{"formula": "Sn2Se3Te", "sg": "Pmn21", "xc": "r2SCAN+D3(BJ)", "lattice constant a [Å]": 3.913, "lattice constant b [Å]": 6.742, "lattice constant c [Å]": 12.66, "density [g/cm³]": 5.984, "mean distance to the nearest neighbour [Å]": 2.749, "mean spacing of the layers [Å]": 6.331}
{"formula": "ZrIrPtZn", "sg": "I-4m2", "xc": "PET-OMAD-S (machine-learned potential)", "lowest optical phonon at the zone centre (negative if imaginary) [cm⁻¹]": 116.2}
{"formula": "ordered NbSnS3.5Se0.5", "sg": "#156", "xc": "HSE06+D3(BJ)", "density of states within about 0.4 eV of the Fermi level [states/eV per atom]": 0.264}
{"formula": "zinc silicate-V", "sg": "#74", "case": "substitutional cobalt impurity at the zinc site (Co_Zn) (site 2 of 3), 1 in 8", "xc": "DFT-HSE06", "remark": "doubtful: it includes the strain energy of another functional's geometry", "substitution energy [eV]": -0.32}
{"formula": "Al2InIr3", "sg": "#123", "case": "(110) surface plane, 8.4 Å film", "xc": "DFT-r2SCAN", "mean distance to the nearest neighbour [Å]": 2.574, "distance between the film's outermost nuclei [Å]": 7.073, "shortest distance between two atoms [Å]": 2.491}
{"formula": "WNbS3Se", "sg": "#6", "case": "2D sheet, 2 layers", "xc": "r2SCAN+rVV10", "density of states within about 0.2 eV of the Fermi level [states/eV per atom]": 0.403}
{"formula": "Ag3Li2Lu", "sg": "#164", "xc": "DFT-HSE06", "remark": "doubtful: the cell and its end members may not have kept one structure", "energy of mixing from LuAg5 and LuLi5 in the C2/m structure [meV/atom]": -143.0}
{"formula": "AgScP2Se6", "case": "substitutional sulfur impurity at the selenium site (S_Se) in a sheet, 1 in 18", "xc": "TM", "electron affinity [eV]": 4.01}
{"formula": "VZrO4", "sg": "#13", "case": "neutral copper interstitial (Cu_i), 24-atom cell, from the pure elements", "xc": "r2SCAN+D3(BJ)-ATM", "remark": "doubtful: it includes the strain energy of another functional's geometry", "formation energy [eV]": 3.14}
{"formula": "AuMn2CrN", "sg": "#3", "case": "substitutional arsenic impurity at the gold site (As_Au), 1 in 6", "xc": "DFT-PBEsol", "substitution energy [eV]": 0.06}
{"formula": "chalcopyrite AgInSe2", "sg": "I-42d", "case": "(110) surface, 6.4 Å film", "xc": "DFT-PBEsol", "electron affinity [eV]": 4.38}
{"formula": "Ni5PdFe4Mn2", "sg": "#10", "case": "neutral iron-site vacancy (V_Fe) (next to 2 Fe, 2 Mn and 8 Ni), 24-atom cell", "xc": "DFT-PBEsol", "mean outward shift of the defect site's first shell of neighbours [Å]": -0.032, "largest shift of a host atom [Å]": 0.181}